Simulation summary

| compound | space group | measured | functional | result |
|---|---|---|---|---|
| HgCl | Pna21 | Hg2Cl2 (I4/mmm): cohesive energy 631.21 kJ/mol (enthalpy of atomisation at 298 K); Hg2Cl2 (calomel, tetragonal, I4/mmm): density 7.15 g/cm³ | r2SCAN+rVV10 | density 7.53 g/cm3; ΔE vs. competing phases 34 meV/atom; atomization energy per atom 1.73 eV per atom |
| L21 SnFeNi2 | - | - | PBE | density 8.93 g/cm3; ΔE vs. competing phases 124 meV/atom; atomization energy per atom 4.45 eV per atom; density of states at the Fermi level 0.67 per eV per atom |